With PW91, we obtain for Pb2NbSnO6 (P4/mmm, tetragonal) an electronic density of states near the Fermi level (within about 0.2 eV) of 0.358 states/eV per atom.
Calculations on theta-tantalum(III) nitride (P-6m2, hexagonal) with DFT (PBE) yield an electronic density of states near the Fermi level (within about 0.2 eV) of 0.033 states/eV per atom.
Calculations on B2 ruthenium monoaluminide (biaxial ε∥ = -1%, (001) plane) with revPBE yield an electronic density of states near the Fermi level (within about 0.2 eV) of 0.778 states/eV per atom and a Fermi-surface average of vF of 5.617 10⁵ m/s.
With DFT (PBE), we obtain for Si2CGe (Cm, monoclinic) (biaxial ε∥ = -1%, (010) plane) (remark: doubtful: the k-mesh, or the interpolation on it, may be too coarse) an electronic density of states near the Fermi level (within about 0.2 eV) of 0.156 states/eV per atom.
With DFT (PBEsol), we obtain for PbSrTa2O6 (P4/mmm, tetragonal) (biaxial ε∥ = -0.75%, (110) plane) an electronic density of states near the Fermi level (within about 0.2 eV) of 0.364 states/eV per atom, a strain energy Es of 1.227 meV per atom and a mean biaxial stress (tension positive) of -1.955 GPa.
Calculations on VTi3Si2Ge2 (Pm) (+2.4% biaxial strain in the (010) plane, other dimensions held) with DFT (PBE) yield an electronic density of states near the Fermi level (within about 0.2 eV) of 0.565 states/eV per atom.
With DFT (PBE), we obtain for ZrNiGe2 (Pmn21, orthorhombic) ((001) plane strained biaxially by +1.5%, remaining dimensions unchanged) an electronic density of states near the Fermi level (within about 0.2 eV) of 0.446 states/eV per atom, a strain energy Es of 5.316 meV per atom and a mean biaxial stress (tension positive) of 3.464 GPa.
With LAK, we obtain for LiNbF3 (P63/mmc, hexagonal) an electronic density of states near the Fermi level (within about 0.2 eV) of 1.168 states/eV per atom.